First-principles data

crystal; case; theory; shortest Sb–F bond length (central atom to ligand) [Å]; longest Sb–F distance from the central atom to a ligand [Å]; smallest F–Sb–F bond angle [°]; maximum F-Sb-F angle [°]
gaseous SbF3⁻; doublet, anion of: antimony trifluoride; ωB97X-D3(BJ); 1.943; 2.068; 85; 169
gaseous SbF4⁻; singlet, anion of: antimony tetrafluoride; ωB97X-D3(BJ); 1.924; 2.026; 85; 165
gaseous SbF5⁻; doublet, anion of: antimony pentafluoride; ωB97X-D3(BJ); 1.892; 1.963; 90; 180